* intermetallic NbV2W3Mo6(010) slab in Cmmm, #65, 9.4 Å film: DFT-r2SCAN E_surf 3.73 J/m²
* CaAg2O4 in I41/a, Pd substituting for Ag, 1 in 8: DFT-PBEsol substitutional energy -0.47 eV
* Hf3Ta2NbC6 (hafnium tantalum niobium carbide) in P3m1, #156, substitutional vanadium on the Ta site (site 1 of 2), 1 in 6: DFT-PBEsol substitutional energy 0.85 eV
* Ge2Sb4SeTe7 in Pm, #6, neutral vacant Te site (site 6 of 7), 28-atom cell, from the pure elements: r2SCAN+rVV10 ΔEf 1.63 eV
* InGa2AlSe6 (indium gallium aluminum selenide) in C2/c, #15, (110)-oriented surface, 8.4 Å film: DFT-HSE06 theoretical energy gap 2.22 eV
* Ti5In4, (110) film, about 7 Å thick, with Pb for the outermost In: DFT-HSE06 N(E) within ~0.2 eV of EF 0.455 states/eV per atom
* intermetallic ThNiAl(10-10) slab in P-62m, #189, 18.0 Å film: DFT-r2SCAN N(E) within ~0.2 eV of EF 0.542 states/eV per atom
* CaSc2SiN4 in Cmcm, #63, neutral vacant Sc site, 48-atom cell: DFT-PBEsol (remark: doubtful: the moment doesn't fit the electron count, so bands are partly filled on this k-mesh) net spin magnetic moment per cell 1.678 μ_B, maximum atom-resolved spin moment 0.357 μ_B
* Ru2CuO6 (ruthenium copper oxide) in P42/mnm, #136: MACE-MPA-0 (machine-learned potential) lowest Γ-point phonon frequency excluding acoustic modes (imaginary reported as negative) 76.31 cm⁻¹
* NaMgCuF6 in P312, (11-20) surface, 10.3 Å film: SevenNet-l3i5 (machine-learned potential) E_surf 0.48 J/m²
* intermetallic Rh8Pd in I4/mmm, #139: PET-OMat-S (machine-learned potential) (remark: without LO-TO splitting) ω_max(Γ) 213 cm⁻¹
* Ni5InP in P4/mmm: DFT-r2SCAN unit-cell parameter a 3.652 Å, lattice constant c 6.369 Å
* intermetallic CaLa9Y2 in P4/mmm, #123, neutral vacant La site (site 1 of 4), 24-atom cell: DFT-r2SCAN N(E) within ~0.4 eV of EF 1.495 states/eV per atom
* intermetallic RhCoCu2Al6 in P3m1, #156, neutral antisite Rh on the Al sublattice (next to 6 Al, 3 Co, 1 Cu and 1 Rh), 30-atom cell, from the pure elements: r2SCAN+rVV10 ΔEf 1.04 eV
* NbTi2C3 in P-3m1, (10-10) surface, 8.0 Å film: r2SCAN+SOC N(E) within ~0.2 eV of EF 0.271 states/eV per atom
* ScAu3 in Pmmn, (100) surface, 9.6 Å film: DFT (LDA) work function Φ 4.82 eV
* SnSi7C2Ge6 in Imm2, neutral Si vacancy (next to 2 C and 2 Ge), 32-atom cell: DFT-PBEsol N(E) within ~0.4 eV of EF 0.260 states/eV per atom
* Ba6HfO8 in Fm-3m: DFT-r2SCAN E_form -3.06 eV atom⁻¹
* Sc2GaAl2N5 (scandium gallium aluminum nitride) in Imm2, #44, neutral antisite Al on the Sc sublattice (site 1 of 2), 50-atom cell, from the pure elements: DFT (LDA) (remark: doubtful: it includes the strain energy of another functional's geometry) ΔEf 0.49 eV
* Cu4TlS3 (copper thallium sulfide) in P4/mmm, #123, neutral Cu self-interstitial, 32-atom cell: optB86b-vdW N(E) within ~0.4 eV of EF 0.425 states/eV per atom
* RbCsAu4AsP in F222, #22: DFT-PBEsol (remark: doubtful) k at 589 nm 2.235
* AsSe2 in C2, sheet, 1 layer: DFT (LDA) IP 5.47 eV
* intermetallic Pd4AuSn(100) slab in C2/m, #12, 8.4 Å film: r2SCAN+SOC work function Φ 4.46 eV
* intermetallic V5Mo(010) slab in C2/m, #12, 8.5 Å film: DFT-r2SCAN E_surf 2.69 J/m²
* ZnCd4Se2S3 in C2, #5: PBEsol+D3 (remark: doubtful: it includes the strain energy of another functional's geometry) enthalpy of mixing ΔH_mix from the I-4 end members ZnCd4Se5 and ZnCd4S5 3.332 meV/atom
* Cu2CrS4 (copper chromium sulfide) in P-42m, #111, two-dimensional (2D) nanosheet, 1 layer: r2SCAN+rVV10 electron affinity χ 5.11 eV
* intermetallic Pd12AuIn3 in P4/mmm, #123, substitutional Pb on the In site (site 2 of 2), 1 in 6: PET-MAD-S 1.6 (machine-learned potential) substitutional energy 0.68 eV
* intermetallic Ti2NbPd(110) slab in P4/mmm, #123, 9.0 Å film: DFT-HSE06 N(E) within ~0.2 eV of EF 0.828 states/eV per atom
* K2MgH4 (potassium magnesium hydride) in I4/mmm, #139, (001)-oriented surface, 13.4 Å film: LAK electron affinity χ 0.47 eV
* intermetallic Y2HfRh2 in P4/mbm, #127, neutral vacant Hf site, 30-atom cell: DFT-r2SCAN N(E) within ~0.4 eV of EF 0.672 states/eV per atom
* intermetallic ScRuNiZn(110) slab in F-43m, #216, 8.6 Å film: HISS work function Φ 3.76 eV
* K2CdSbH(010) slab in P21/m, #11, 9.6 Å film: DFT-HSE06 theoretical Eg^dir 1.971 eV